Formula	Symmetry	System	Method	Result
TlSnBrF2	Ima2	-	the Bethe-Salpeter equation (on r²SCAN's bands)	lowest singlet exciton binding energy from the Bethe–Salpeter equation 0.633 eV; energy separation from S_1 to the first bright excitonic state 0.000 meV; total oscillator strength per unit volume of the lowest-energy bright exciton 7.13 per nm³; polarization-maximized oscillator strength of the lowest bright excitonic transition 21.4 per nm³; singlet–triplet energy gap ΔE_ST 451.5 meV
Sb2O3	Iba2, No. 45	-	the Bethe-Salpeter equation (on r²SCAN's bands)	lowest singlet exciton binding energy from the Bethe–Salpeter equation 0.265 eV
rubidium lutetium indium fluoride (Rb2LuInF6)	R-3, No. 148	-	the Bethe-Salpeter equation (on r²SCAN's bands)	lowest singlet exciton binding energy from the Bethe–Salpeter equation 1.296 eV; energy separation from S_1 to the first bright excitonic state 0.000 meV; total oscillator strength per unit volume of the lowest-energy bright exciton 2.97 per nm³; singlet–triplet energy gap ΔE_ST 1682.5 meV
zinc vanadium nitride (Zn2VN3)	Cmc2_1, No. 36	-	the Bethe-Salpeter equation (on r²SCAN's bands)	lowest singlet exciton binding energy from the Bethe–Salpeter equation 0.152 eV; energy separation from S_1 to the first bright excitonic state 0.000 meV; splitting between the lowest singlet and the first non-dark singlet 0.000 meV
NaInO2	R-3m	-	the Bethe-Salpeter equation (on r²SCAN's bands)	lowest singlet exciton binding energy from the Bethe–Salpeter equation 0.349 eV; energy separation from S_1 to the first bright excitonic state 335 meV; singlet–triplet energy gap ΔE_ST 39.9 meV
GeS2	I-42d	gap: G0W0	the Bethe-Salpeter equation (on r²SCAN's bands)	lowest singlet exciton binding energy from the Bethe–Salpeter equation 0.542 eV; energy of the first bright exciton relative to the lowest singlet 0.000 meV; splitting between the lowest singlet and the first non-dark singlet 0.000 meV; total oscillator strength per unit volume of the lowest-energy bright exciton 0.33 per nm³; polarization-maximized oscillator strength of the lowest bright excitonic transition 0.5 per nm³; singlet–triplet energy gap ΔE_ST 243.3 meV
ordered Cs0.2Rb0.6Na0.2H	P4/nmm, No. 129	-	the Bethe-Salpeter equation (on r²SCAN's bands)	lowest singlet exciton binding energy from the Bethe–Salpeter equation 0.869 eV; energy separation from S_1 to the first bright excitonic state 0.000 meV; splitting between the lowest singlet and the first non-dark singlet 0.000 meV; total oscillator strength per unit volume of the lowest-energy bright exciton 3.12 per nm³; polarization-maximized oscillator strength of the lowest bright excitonic transition 4.7 per nm³; singlet–triplet energy gap ΔE_ST 293.3 meV
Tl6ZrSi2F18	P-31m, No. 162	-	the Bethe-Salpeter equation (on r²SCAN's bands)	lowest singlet exciton binding energy from the Bethe–Salpeter equation 0.951 eV; total oscillator strength per unit volume of the lowest-energy bright exciton 1.56 per nm³; polarization-maximized oscillator strength of the lowest bright excitonic transition 4.7 per nm³; singlet–triplet energy gap ΔE_ST 1056.2 meV
vacancy-ordered double perovskite Cs2ZrBr6	Fm-3m, No. 225	-	the Bethe-Salpeter equation (on r²SCAN's bands)	lowest singlet exciton binding energy from the Bethe–Salpeter equation 1.415 eV; energy separation from S_1 to the first bright excitonic state 337 meV; total oscillator strength per unit volume of the lowest-energy bright exciton 1.44 per nm³; polarization-maximized oscillator strength of the lowest bright excitonic transition 1.4 per nm³; singlet–triplet energy gap ΔE_ST 179.1 meV
pretulite (ScPO4)	-	gap: HSE06	the Bethe-Salpeter equation (on r²SCAN's bands)	lowest singlet exciton binding energy from the Bethe–Salpeter equation 1.246 eV; energy separation from S_1 to the first bright excitonic state 80 meV; singlet–triplet energy gap ΔE_ST 14.1 meV
lithium cerium bromide (Li2CeBr6)	P-31m, No. 162	-	the Bethe-Salpeter equation (on r²SCAN's bands)	lowest singlet exciton binding energy from the Bethe–Salpeter equation 1.166 eV; energy separation from S_1 to the first bright excitonic state 225 meV; total oscillator strength per unit volume of the lowest-energy bright exciton 0.20 per nm³; singlet–triplet energy gap ΔE_ST 3.9 meV
K2SbAsSe4	C2	-	the Bethe-Salpeter equation (on r²SCAN's bands)	lowest singlet exciton binding energy from the Bethe–Salpeter equation 0.242 eV; energy separation from S_1 to the first bright excitonic state 34 meV; splitting between the lowest singlet and the first non-dark singlet 0.000 meV; total oscillator strength per unit volume of the lowest-energy bright exciton 0.41 per nm³; polarization-maximized oscillator strength of the lowest bright excitonic transition 1.2 per nm³; singlet–triplet energy gap ΔE_ST 103.2 meV
magnesium tungsten oxide (MgWO4)	C2/m, No. 12	-	the Bethe-Salpeter equation (on r²SCAN's bands)	lowest singlet exciton binding energy from the Bethe–Salpeter equation 1.073 eV; energy separation from S_1 to the first bright excitonic state 0.000 meV; total oscillator strength per unit volume of the lowest-energy bright exciton 0.29 per nm³; polarization-maximized oscillator strength of the lowest bright excitonic transition 0.9 per nm³; singlet–triplet energy gap ΔE_ST 158.5 meV
GeMoN2S	P3m1, No. 156	gap: G0W0	the Bethe-Salpeter equation (on r²SCAN's bands)	lowest singlet exciton binding energy from the Bethe–Salpeter equation 0.188 eV; energy of the first bright exciton relative to the lowest singlet 0.000 meV; splitting between the lowest singlet and the first non-dark singlet 0.000 meV; total oscillator strength per unit volume of the lowest-energy bright exciton 1.63 per nm³; polarization-maximized oscillator strength of the lowest bright excitonic transition 2.5 per nm³
SrHCl	P4/nmm, No. 129	-	the Bethe-Salpeter equation (on r²SCAN's bands)	lowest singlet exciton binding energy from the Bethe–Salpeter equation 0.537 eV; energy separation from S_1 to the first bright excitonic state 0.000 meV; total oscillator strength per unit volume of the lowest-energy bright exciton 0.83 per nm³; singlet–triplet energy gap ΔE_ST 407.8 meV
SnWO4	Cc	gap: G0W0	the Bethe-Salpeter equation (on r²SCAN's bands)	lowest singlet exciton binding energy from the Bethe–Salpeter equation 0.192 eV; splitting between the lowest singlet and the first non-dark singlet 159 meV; singlet–triplet energy gap ΔE_ST 6.6 meV